Simulation summary

[DFT-PBEsol] CoPtSn₈ in #21: enthalpy of formation = -0.2 eV per atom
[rigid-ion Morse (force field)] tetragonal BaTiO3 in P4mm: energy per atom referenced to the Amm2 structure = 0.00 meV/atom
[DFT-PBEsol] SrZn2YTe4 in P2/m: average volume per atom = 28 Å3/atom
[HISS+SOC] Ti₆Ge₂Si in #189: average volume per atom = 16 Å3/atom
[DFT (r2SCAN)] RuGe₄ in #152: mass per unit volume = 7.472 g cm⁻³, avg. NN distance r_NN = 2.519 Å, cell length a = 6.177 Å, unit-cell edge length c = 7.901 Å, mean Ru-site bond distance (CN = 8) = 2.534 Å
[SG4] Ni₂Ge in #189, +2% (0001) biaxial strain: DOS within ~0.2 eV of E_F = 0.466 states/eV per atom
[TM] Sc₅RhPt₄ in #123 (remark: doubtful: it includes the strain energy of another functional's geometry): enthalpy of formation = -1.1 eV per atom
[DFT (r2SCAN)] SrPdSb3 in I4mm: mass per unit volume = 6.781 g cm⁻³, avg. NN distance r_NN = 2.853 Å, cell length a = 5.279 Å, unit-cell edge length c = 9.829 Å, average Sb-site bond length (first coordination sphere) = 2.753 Å
[DFT-PBEsol] TlMgSbBr₆ in #149: stiffness matrix element C13 = 12.60 GPa, stiffness matrix element C33 = 14.33 GPa, stiffness matrix element C44 = 7.53 GPa, ν_H = 0.338, longitudinal sound speed in the polycrystalline material = 2.325 km/s, polycrystalline transverse sound velocity = 1.150 km/s
[revM06] Cd₄As₃P₅ in #1: calculated band-gap energy = 3.3 eV
[DFT (r2SCAN)] PtRu₈ in #139: cell length a = 8.062 Å, unit-cell edge length c = 3.800 Å, mass per unit volume = 13.49 g cm⁻³, avg. NN distance r_NN = 2.639 Å
[rSCAN] Cs₂ZnClI₃ in #71: electron effective mass = 0.49 m₀